Simulation summary

- ordered Sc0.5In0.5N(10-10) slab [R-3m], 5.6 Å film: PW91 (remark: doubtful: it includes the strain energy of another functional's geometry) surface energy 2.36 J m⁻²
- YTaO4 [P21/c], (001) surface, 7.5 Å film: MACE-MPA-0+D3(BJ) (machine-learned potential) surface energy 1.31 J m⁻²